freestanding (101)-oriented nonpolar Pbcn HfO₂ thin film with a thickness of 5 cation layers, hkl relative to a 4.9 Å × 5.7 Å × 5.2 Å cell, unpassivated by r²SCAN+rVV10 (remark: not checked against measurements; the k-mesh can miss a band edge) → mean ionization potential (IP) of the top and bottom surfaces 6.35 eV, electron affinity averaged over both surfaces 2.13 eV, calculated Eg (counting any surface states) 4.22 eV